Calculated properties

## CH2CHCH2 adsorbed on Mo(111), 1.2 nm² cell
rev-vdW-DF2 results
work function (0.8 per nm²): 4.04 eV
mean Bader charge per adsorbate (0.8 per nm²): -0.73 e
work function (1.7 per nm²): 3.90 eV
mean Bader charge per adsorbate (1.7 per nm²): -0.88 e
work function (2.5 per nm²): 3.75 eV
mean Bader charge per adsorbate (2.5 per nm²): -0.88 e

## HfO2 (Pca2_1, #29), carbon–carbon complex (CO–CO), in its lowest form at each charge
r2SCAN meta-GGA results
remark: the supercell may bias an open shell's anisotropy; not checked against measurements
slope of the formation energy with tensile biaxial strain in the (001) plane (charge +1, Fermi level at the valence band top): -331 meV/%
slope of the formation energy with tensile strain under uniaxial stress along [100] (charge +1, Fermi level at the valence band top): -133 meV/%

## aqueous-phase process Si(NH2)2(NHSiH3)2 + H3PO4 → NH3 + Si(NH2)(NHSiH3)2(OP(O)(OH)2), undissociated molecules at 1 mol/L in pure water, no explicit solvent
LC-ωPBE-D3(BJ)/SMD//B3LYP-D4 results
remark: checked against only a few measurements
Gibbs energy of reaction at 25 °C: -75.9 kJ/mol

## wurtzite AlN with Sc on 50% of the cation sites, with the dopants confined to every second basal plane, stress-free, Al24Sc24N48 cell, uniform polarization reversal through the layered hexagonal structure
DFT-LDA results
remark: not checked against measurements
switching barrier: 31.3 meV per formula unit
energy of the reversed state relative to the start, with the dopants left in place: 0.0 meV per formula unit

## hydroxylated wurtzite ZnO(0001) (5.6 bridging OH nm⁻²), reaction O-H* + GaMe3 → O-GaMe2* + CH4 (first ligand exchange), 1.08 nm² cell
ωB97M-V//r2SCAN+rVV10 results
remark: r2SCAN+rVV10 missed its lab check on barriers; the polar slab has an unscreened field
transition-state energy (relative to the separated reactants): -0.03 eV
reverse barrier (from the adsorbed products): 2.14 eV

## amorphous oxide with a metal composition of In:Ga:Zn = 2:1:2, H atom (neighbours Ga at 1.67 Å (which has 3 O), Zn at 1.75 Å (3 O); nearest O at 2.64 and 2.67 Å) at an O vacancy holding one H (charge -1; as H on metal; the missing O was bonded to 2 Ga and 1 Zn; nearest metals Zn at 1.7 Å, Ga at 1.8 Å, Ga at 2.6 Å, Zn at 2.9 Å and In at 3.2 Å)
LAK on r2SCAN geometries results
remark: such values missed their lab check, which had only other elements; a learned potential made the glass; it may ionize in a larger cell; metals trap two of the electrons, and in HSE06 such forms are almost never as stable as charge +1; includes a lasting rearrangement of the glass
quadrupole coupling C_Q of ²H: 0.073 MHz
field-gradient asymmetry η: 0.18

## reaction Al(C2H5)(EtCp)* → Al(EtCp)* + C2H5* on Al/Ir-terminated IrAl(110)
harmonic transition-state theory on r2SCAN+rVV10//rev-vdW-DF2 results
remark: the same calculation in rev-vdW-DF2 missed its lab check on barriers; a much lower path may exist; no saddle was found on the path
log10 of the forward rate constant in s⁻¹ (200 °C): 1.1
log10 of the forward rate constant in s⁻¹ (300 °C): 3.5
log10 of the forward rate constant in s⁻¹ (400 °C): 5.2
log10 of the backward rate constant in s⁻¹ (300 °C, per site at unit coverages): 5.0

## SrF2(111) slab, reaction Sr* + 2 F* + Al(CH3)3(g) → Sr vacancy + SrF(CH3)(g) + AlF(CH3)2(g) at a top Sr atom (originally bonded to 7 F), 1.29 nm² cell
r2SCAN+rVV10 results
remark: this method missed its lab check on which materials etch
overall reaction energy per atom removed: 7.43 eV

## gaseous zirconium tetraiodide (ZrI4), Zr atom (bonded to 4 I), isolated molecule
PBEsol ΔSCF on r2SCAN+rVV10 geometries results
remark: its lab check passed, but lacked some of these elements; its calibration, in a metal, may not carry over; less sure for a transition metal in a compound
core-level Zr 3d5/2 binding energy (from the vacuum level, calibrated to one measured line): 187.72 eV

## AbbA CaB-stacked parallel ZrSe2-on-GaSe heterobilayer, sites lettered from the bottom, anions in capitals, strained to a common lattice
HSE06 on r2SCAN+rVV10 geometries results
remark: not checked against measurements
valence band maximum relative to the vacuum above (at 0.18 of the way from Γ to K): -6.129 eV
share of the valence band maximum on layer 1 from the bottom: 85 %
share of the valence band maximum on layer 2 from the bottom: 15 %
conduction band minimum relative to the vacuum above (at M): -5.029 eV
share of the conduction band minimum on layer 1 from the bottom: 1 %
share of the conduction band minimum on layer 2 from the bottom: 99 %

## GeHFCl + H⁺ + 2e⁻ channel in the electron ionization of gas-phase GeH2FCl
PBE0-D3(BJ)//ωB97X-D3(BJ) results
remark: not checked against measurements
thermochemical threshold energy at 0 K: 16.97 eV

## nitrogen substituting for oxygen in amorphous gallium zinc oxide with Ga:Zn = 5:1, charge -1, as a nitride ion, with N bonded to Ga at 1.82 Å, Ga at 1.84 Å, Ga at 1.86 Å
r2SCAN meta-GGA results
remark: a learned potential made the glass
highest harmonic wavenumber of the defect's atoms, with the host held: 800 cm-1
Bader charge of that N: -1.64 e